an isolated pair of neutral F and Ge atoms (lowest electronic state found, classical scattering by the repulsive part of the potential, by centre-of-mass energy) was studied in scalar-relativistic PBE0 (remark: not checked against measurements), where its diffusion cross-section Q⁽¹⁾ at E = 100 eV equals 2.53 Å², its diffusion cross-section Q⁽¹⁾ at E = 300 eV equals 1.51 Å², its diffusion cross-section Q⁽¹⁾ at E = 1000 eV equals 0.710 Å² and its diffusion cross-section Q⁽¹⁾ at E = 3000 eV equals 0.322 Å². Within scalar-relativistic LDA, a homonuclear pair of neutral thallium atoms in isolation (lowest electronic state found, classical scattering, repulsive part of the potential, vs. center-of-mass energy) (remark: not checked against measurements) is found to have a diffusion cross-section Q⁽¹⁾ at E = 100 eV of 6.26 Å², a diffusion cross-section Q⁽¹⁾ at E = 300 eV of 4.19 Å², a diffusion cross-section Q⁽¹⁾ at E = 1000 eV of 2.47 Å² and a diffusion cross-section Q⁽¹⁾ at E = 3000 eV of 1.42 Å². the Fe–Se pair (neutral atoms, isolated) (lowest electronic state found, classical scattering, repulsive part of the potential, vs. center-of-mass energy) was studied in scalar-relativistic CCSD(T) (remark: not checked against measurements; less sure, as one determinant describes the pair poorly), where its diffusion cross-section Q⁽¹⁾ at E = 100 eV equals 3.69 Å², its diffusion cross-section Q⁽¹⁾ at E = 300 eV equals 2.32 Å² and its diffusion cross-section Q⁽¹⁾ at E = 1000 eV equals 1.24 Å². the Ar–Rb pair (neutral atoms, isolated) (lowest electronic state found, classical scattering, repulsive part of the potential, vs. center-of-mass energy) was studied in scalar-relativistic PBE0 (remark: not checked against measurements), where its diffusion cross-section Q⁽¹⁾ at E = 100 eV equals 4.53 Å², its diffusion cross-section Q⁽¹⁾ at E = 300 eV equals 2.54 Å², its diffusion cross-section Q⁽¹⁾ at E = 1000 eV equals 1.19 Å² and its diffusion cross-section Q⁽¹⁾ at E = 3000 eV equals 0.570 Å². Within scalar-relativistic PBE0, the Co–Ru pair (neutral atoms, isolated) (lowest electronic state found, classical scattering, repulsive part of the potential, vs. center-of-mass energy) (remark: not checked against measurements) is found to have a diffusion cross-section Q⁽¹⁾ at E = 100 eV of 3.64 Å², a diffusion cross-section Q⁽¹⁾ at E = 300 eV of 2.37 Å², a diffusion cross-section Q⁽¹⁾ at E = 1000 eV of 1.37 Å² and a diffusion cross-section Q⁽¹⁾ at E = 3000 eV of 0.740 Å². Within scalar-relativistic LDA, the F–Na pair (neutral atoms, isolated) (lowest electronic state found, classical scattering, repulsive part of the potential, vs. center-of-mass energy) (remark: not checked against measurements) is found to have a diffusion cross-section Q⁽¹⁾ at E = 100 eV of 1.84 Å², a diffusion cross-section Q⁽¹⁾ at E = 300 eV of 0.920 Å², a diffusion cross-section Q⁽¹⁾ at E = 1000 eV of 0.405 Å² and a diffusion cross-section Q⁽¹⁾ at E = 3000 eV of 0.156 Å². Within scalar-relativistic LDA, the Rb–Tc pair (neutral atoms, isolated) (lowest electronic state found, classical scattering, repulsive part of the potential, vs. center-of-mass energy) (remark: not checked against measurements) is found to have a diffusion cross-section Q⁽¹⁾ at E = 100 eV of 4.71 Å², a diffusion cross-section Q⁽¹⁾ at E = 300 eV of 3.02 Å², a diffusion cross-section Q⁽¹⁾ at E = 1000 eV of 1.65 Å² and a diffusion cross-section Q⁽¹⁾ at E = 3000 eV of 0.860 Å². Within scalar-relativistic ωB97M-V, an isolated pair of neutral Ga atoms (lowest electronic state found, classical scattering by the repulsive part of the potential, by centre-of-mass energy) (remark: not checked against measurements) is found to have a diffusion cross-section Q⁽¹⁾ at E = 100 eV of 3.67 Å², a diffusion cross-section Q⁽¹⁾ at E = 300 eV of 2.34 Å², a diffusion cross-section Q⁽¹⁾ at E = 1000 eV of 1.27 Å² and a diffusion cross-section Q⁽¹⁾ at E = 3000 eV of 0.646 Å². an isolated pair of neutral Co and Kr atoms (lowest electronic state found, classical scattering by the repulsive part of the potential, by centre-of-mass energy) was studied in scalar-relativistic PBE0 (remark: not checked against measurements), where its diffusion cross-section Q⁽¹⁾ at E = 100 eV equals 3.76 Å², its diffusion cross-section Q⁽¹⁾ at E = 300 eV equals 2.36 Å², its diffusion cross-section Q⁽¹⁾ at E = 1000 eV equals 1.31 Å² and its diffusion cross-section Q⁽¹⁾ at E = 3000 eV equals 0.663 Å². the Al–Rb pair (neutral atoms, isolated) (lowest electronic state found, classical scattering, repulsive part of the potential, vs. center-of-mass energy) was studied in scalar-relativistic LDA (remark: not checked against measurements), where its diffusion cross-section Q⁽¹⁾ at E = 100 eV equals 3.86 Å², its diffusion cross-section Q⁽¹⁾ at E = 300 eV equals 2.10 Å², its diffusion cross-section Q⁽¹⁾ at E = 1000 eV equals 1.01 Å² and its diffusion cross-section Q⁽¹⁾ at E = 3000 eV equals 0.464 Å². Within scalar-relativistic Hartree-Fock, an isolated pair of neutral F and Pt atoms (lowest electronic state found, classical scattering by the repulsive part of the potential, by centre-of-mass energy) (remark: not checked against measurements) is found to have a diffusion cross-section Q⁽¹⁾ at E = 100 eV of 3.15 Å², a diffusion cross-section Q⁽¹⁾ at E = 300 eV of 1.93 Å², a diffusion cross-section Q⁽¹⁾ at E = 1000 eV of 1.02 Å² and a diffusion cross-section Q⁽¹⁾ at E = 3000 eV of 0.503 Å². the Cl–Ni pair (neutral atoms, isolated) (lowest electronic state found, classical scattering, repulsive part of the potential, vs. center-of-mass energy) was studied in scalar-relativistic ωB97M-V (remark: not checked against measurements), where its diffusion cross-section Q⁽¹⁾ at E = 100 eV equals 2.92 Å², its diffusion cross-section Q⁽¹⁾ at E = 300 eV equals 1.77 Å², its diffusion cross-section Q⁽¹⁾ at E = 1000 eV equals 0.947 Å² and its diffusion cross-section Q⁽¹⁾ at E = 3000 eV equals 0.449 Å². Within scalar-relativistic CCSD(T), the He–Cu pair (neutral atoms, isolated) (lowest electronic state found, classical scattering, repulsive part of the potential, vs. center-of-mass energy) (remark: not checked against measurements) is found to have a diffusion cross-section Q⁽¹⁾ at E = 100 eV of 1.15 Å², a diffusion cross-section Q⁽¹⁾ at E = 300 eV of 0.558 Å², a diffusion cross-section Q⁽¹⁾ at E = 1000 eV of 0.224 Å² and a diffusion cross-section Q⁽¹⁾ at E = 3000 eV of 0.0810 Å². the Li–Pd pair (neutral atoms, isolated) (lowest electronic state found, classical scattering, repulsive part of the potential, vs. center-of-mass energy) was studied in scalar-relativistic LDA (remark: not checked against measurements), where its diffusion cross-section Q⁽¹⁾ at E = 100 eV equals 1.89 Å², its diffusion cross-section Q⁽¹⁾ at E = 300 eV equals 1.01 Å², its diffusion cross-section Q⁽¹⁾ at E = 1000 eV equals 0.448 Å² and its diffusion cross-section Q⁽¹⁾ at E = 3000 eV equals 0.179 Å². an isolated pair of neutral Nb and Sb atoms (lowest electronic state found, classical scattering by the repulsive part of the potential, by centre-of-mass energy) was studied in scalar-relativistic CCSD(T) (remark: not checked against measurements; less sure, as one determinant describes the pair poorly), where its diffusion cross-section Q⁽¹⁾ at E = 100 eV equals 5.48 Å², its diffusion cross-section Q⁽¹⁾ at E = 300 eV equals 3.41 Å², its diffusion cross-section Q⁽¹⁾ at E = 1000 eV equals 1.88 Å² and its diffusion cross-section Q⁽¹⁾ at E = 3000 eV equals 1.02 Å². Within scalar-relativistic r2SCAN, the Mn–W pair (neutral atoms, isolated) (lowest electronic state found, classical scattering, repulsive part of the potential, vs. center-of-mass energy) (remark: not checked against measurements) is found to have a diffusion cross-section Q⁽¹⁾ at E = 100 eV of 3.81 Å², a diffusion cross-section Q⁽¹⁾ at E = 300 eV of 2.56 Å², a diffusion cross-section Q⁽¹⁾ at E = 1000 eV of 1.52 Å² and a diffusion cross-section Q⁽¹⁾ at E = 3000 eV of 0.840 Å². the Xe–Lu pair (neutral atoms, isolated) (lowest electronic state found, classical scattering, repulsive part of the potential, vs. center-of-mass energy) was studied in scalar-relativistic Hartree-Fock (remark: not checked against measurements), where its diffusion cross-section Q⁽¹⁾ at E = 100 eV equals 6.19 Å², its diffusion cross-section Q⁽¹⁾ at E = 300 eV equals 3.79 Å², its diffusion cross-section Q⁽¹⁾ at E = 1000 eV equals 2.10 Å² and its diffusion cross-section Q⁽¹⁾ at E = 3000 eV equals 1.17 Å². the Ar–Ru pair (neutral atoms, isolated) (lowest electronic state found, classical scattering, repulsive part of the potential, vs. center-of-mass energy) was studied in scalar-relativistic PBE0 (remark: not checked against measurements), where its diffusion cross-section Q⁽¹⁾ at E = 100 eV equals 3.87 Å², its diffusion cross-section Q⁽¹⁾ at E = 300 eV equals 2.39 Å², its diffusion cross-section Q⁽¹⁾ at E = 1000 eV equals 1.27 Å² and its diffusion cross-section Q⁽¹⁾ at E = 3000 eV equals 0.620 Å². Within scalar-relativistic Hartree-Fock, an isolated pair of neutral Zr and Xe atoms (lowest electronic state found, classical scattering by the repulsive part of the potential, by centre-of-mass energy) (remark: not checked against measurements) is found to have a diffusion cross-section Q⁽¹⁾ at E = 100 eV of 6.14 Å², a diffusion cross-section Q⁽¹⁾ at E = 300 eV of 3.70 Å², a diffusion cross-section Q⁽¹⁾ at E = 1000 eV of 1.94 Å² and a diffusion cross-section Q⁽¹⁾ at E = 3000 eV of 1.04 Å². Within scalar-relativistic PBE0, the Y–W pair (neutral atoms, isolated) (lowest electronic state found, classical scattering, repulsive part of the potential, vs. center-of-mass energy) (remark: not checked against measurements) is found to have a diffusion cross-section Q⁽¹⁾ at E = 100 eV of 4.89 Å², a diffusion cross-section Q⁽¹⁾ at E = 300 eV of 3.23 Å², a diffusion cross-section Q⁽¹⁾ at E = 1000 eV of 1.86 Å² and a diffusion cross-section Q⁽¹⁾ at E = 3000 eV of 1.03 Å². an isolated pair of neutral Ta and Os atoms (lowest electronic state found, classical scattering by the repulsive part of the potential, by centre-of-mass energy) was studied in scalar-relativistic r2SCAN (remark: not checked against measurements), where its diffusion cross-section Q⁽¹⁾ at E = 100 eV equals 4.95 Å², its diffusion cross-section Q⁽¹⁾ at E = 300 eV equals 3.46 Å², its diffusion cross-section Q⁽¹⁾ at E = 1000 eV equals 2.13 Å² and its diffusion cross-section Q⁽¹⁾ at E = 3000 eV equals 1.27 Å². the C–Pt pair (neutral atoms, isolated) (lowest electronic state found, classical scattering, repulsive part of the potential, vs. center-of-mass energy) was studied in scalar-relativistic r2SCAN (remark: not checked against measurements), where its diffusion cross-section Q⁽¹⁾ at E = 100 eV equals 2.57 Å², its diffusion cross-section Q⁽¹⁾ at E = 300 eV equals 1.62 Å², its diffusion cross-section Q⁽¹⁾ at E = 1000 eV equals 0.825 Å² and its diffusion cross-section Q⁽¹⁾ at E = 3000 eV equals 0.386 Å². Within scalar-relativistic ωB97M-V, an isolated pair of neutral Sc and Lu atoms (lowest electronic state found, classical scattering by the repulsive part of the potential, by centre-of-mass energy) (remark: not checked against measurements) is found to have a diffusion cross-section Q⁽¹⁾ at E = 100 eV of 4.15 Å², a diffusion cross-section Q⁽¹⁾ at E = 300 eV of 2.58 Å², a diffusion cross-section Q⁽¹⁾ at E = 1000 eV of 1.43 Å² and a diffusion cross-section Q⁽¹⁾ at E = 3000 eV of 0.754 Å². the Al–Hg pair (neutral atoms, isolated) (lowest electronic state found, classical scattering, repulsive part of the potential, vs. center-of-mass energy) was studied in scalar-relativistic CCSD(T) (remark: not checked against measurements), where its diffusion cross-section Q⁽¹⁾ at E = 100 eV equals 4.11 Å² and its diffusion cross-section Q⁽¹⁾ at E = 300 eV equals 2.53 Å².